First-principles data

When ordered K$_{0.8}$Li$_{0.2}$I (R$\bar{3}$m) is calculated with GGA-PBEsol, the Debye temperature from elastic constants is 127.2 K. When CdInSr (C2/m) is calculated with PET-OMat-S (machine-learned potential), the formation energy from the elements is -0.43 eV/atom. We ran r²SCAN on CdMg$_{2}$O$_{6}$Zn$_{3}$ (P3m1) (+0.8% biaxial strain in the (10-10) plane) and found that its c-axis lattice parameter is 15.17 Å, its density is 6.147 g cm⁻³, its mean distance to the closest neighbouring atom is 2.134 Å, its minimum first-shell distance around Zn is 2.118 Å, its largest Zn–ligand distance in the first coordination shell is 2.174 Å and its out-of-plane strain normal to (10$\bar{1}$0) is -0.647 %. We ran MS-B86bl on La2YTl3Se6 (C2/m) and found that its effective mass of electrons is 0.75 m_0. We ran GGA-PBEsol on YRu2P2 (I4/mmm) and found that its formation energy from the elements is -1.12 eV/atom. We ran PET-OMAD-S (machine-learned potential) on Ti3CN2 (P-3m1) and found that its polycrystalline shear modulus in the Voigt-Reuss-Hill approximation is 175.6 GPa, its Hill-averaged Young's modulus is 431.1 GPa, its C$_{11}$ is 489.7 GPa, its C$_{12}$ is 140.3 GPa, its C$_{13}$ is 164.6 GPa and its C$_{33}$ is 457.2 GPa. When CuF$_{3}$ (C2/m) is calculated with LDA, the magnetic moment per atom is 0.50 μB/atom. When Ba$_{2}$Lu$_{2}$O$_{5}$ (Ima2) is calculated with r²SCAN (remark: doubtful), the reciprocal of the direction-averaged inverse hole effective mass is 0.904 m_0. We ran r2SCAN+D3(BJ) on Bi$_{3}$SbSe$_{2}$Te$_{4}$ (R3m) and found that its calculated minimum direct band gap is 0.723 eV. We ran GGA-PBEsol on PdPt$_{2}$Zn$_{3}$Zr$_{3}$ (P$\bar{6}$2m) (remark: without LO-TO splitting) and found that its maximum zone-center phonon frequency (no LO-TO splitting) is 211 cm-1. When Cl$_{4}$Rb$_{3}$Tl (I4/mmm) (+3% biaxial strain in the (100) plane, other dimensions held) is calculated with GGA-PBEsol, the lowest optical phonon frequency at Γ (imaginary shown as negative) is -41.72 cm-1, the direction-averaged optical dielectric constant is 2.774 and the polarization-averaged long-wavelength refractive index is 1.665. When Al$_{2}$Ni$_{3}$Zn (P4/mmm) is calculated with GGA-PBEsol, the formation energy from the elements is -0.54 eV/atom.